Simulation summary

Crystal	Symmetry	Case	Method	Result
Ac4MgCr3O12 (actinium magnesium chromium oxide)	P-1, No. 2	-	r2SCAN+U	ΔEf -3.21 eV/atom
Ca2InSn intermetallic	P21/m, No. 11	119Sn Mössbauer spectrum	DFT-r2SCAN	isomeric shift of Sn referred to CaSnO3 or SnO2 1.91 mm/s; Mössbauer quadrupole splitting of tin -0.25 mm/s; Vzz at the Sn nucleus 3.03 ×10²¹ V/m²; EFG asymmetry (Sn) 0.18
Ag2GaSn intermetallic	P4/mmm, No. 123	-	DFT-r2SCAN	occupation n_4d per Ag atom 9.8; mean energy of the filled silver 4d states measured from the Fermi level -5.16 eV; occupation n_4s per Ga atom 1.4; mean energy of the filled gallium 4s states measured from the Fermi level -5.83 eV; occupation n_4p per Ga atom 2.3; mean energy of the filled gallium 4p states measured from the Fermi level -3.79 eV
Ta3CrAl2C (tantalum chromium aluminum carbide)	Fd-3m, No. 227	-	DFT-r2SCAN	Vzz at the C nucleus -0.44 ×10²¹ V/m²; EFG asymmetry (C) 0.00
BaIn4	I4/mmm	-	DFT-r2SCAN	real relative permittivity (n² − k²) at 633 nm -0.75; optical dielectric constant (imaginary part, 633 nm) 26
Sr2YPaN4 (strontium yttrium protactinium nitride)	P2/m, No. 10	-	DFT-r2SCAN	ΔEf -1.60 eV/atom
Li3Y3VS8 (lithium yttrium vanadium sulfide)	R-3m, No. 166	-	DFT-r2SCAN	magnetic moment per atom 0.00 μB/atom
La3Ir2O (lanthanum iridium oxide)	C2/c, No. 15	-	DFT-r2SCAN	colour parameter L* 71; CIE 1976 a* coordinate 2; b* coordinate in CIELAB colour space -3; C* 3
Mo2Fe3Ge (molybdenum iron germanide)	R-3m, No. 166	-	DFT-r2SCAN	D(EF) 0.51 per eV per atom
GdTa4O12 (gadolinium tantalum oxide)	Pm, No. 6	-	DFT-r2SCAN	magnetic moment per atom 0.47 μB/atom
Pu3BiH3 (plutonium bismuth hydride)	Pm-3n, No. 223	-	DFT-r2SCAN	spectral reflectance R(λ) at 450 nm 33 %; spectral reflectance R(λ) at 550 nm 29 %; spectral reflectance R(λ) at 633 nm 31 %; spectral reflectance R(λ) at 650 nm 32 %
Ho3Co11B4 (holmium cobalt boride)	P6/mmm, No. 191	-	DFT-r2SCAN	NN Co–B separation 2.03 angstrom; shortest Co–Co bond length 2.41 angstrom; NN Ho–Co separation 2.87 angstrom